{"compound": "triclinic WBi₈Sb₃S₁₆Br₄", "space_group": "P1̄", "method": "r2SCAN+rVV10", "density [g/cm³]": 6.55, "energy above competing phases [meV/atom]": 84, "cohesive energy [eV/atom]": 3.34}
{"compound": "monoclinic RuNb₄Ta₄", "space_group": "C2/m", "method": "DFT-r2SCAN", "density [g/cm³]": 12.70, "energy above competing phases [meV/atom]": 9, "cohesive energy [eV/atom]": 7.25, "states at Fermi level [per eV per atom]": 0.91}